Simulation summary

At the RPBE level, Mg segregated at the Σ5 (310)[001] symmetric tilt grain boundary in fcc Ir (Γ = 1/0.94 atoms/nm²) (remark: the same calculation in r2SCAN missed its lab check) shows an impurity segregation energy from substitutional solution in bulk iridium, energetically most favourable site (negative if bound) of -0.67 eV.

At the RPBE level, Ir(111)/Ru(0001) (coherent interface, interfacial solute: Zn) (areal solute density 1/0.77 nm⁻², commensurate 1:1 surface cells, θ = 0°, ε(Ru) = 0.5%, 0.5%) (remark: not checked against measurements; an idealized interface, with no sites tried inside the Ru) shows an impurity segregation energy from substitutional solution in bulk iridium, energetically most favourable site (negative if bound) of -0.01 eV.

According to r2SCAN, Si at the coincidence interface of Ir(111) with TiN(001) (substituting on the most compressed Ir site, one solute atom per 1.02 nm², matched at 16:11 surface cells, rotated by 4.3°, TiN strained by 3.6% and 0.3%) (remark: not checked against measurements; an idealized interface, with no sites tried inside the TiN) has an E_seg relative to a substitutional site in bulk Ir (negative if bound) of -0.23 eV.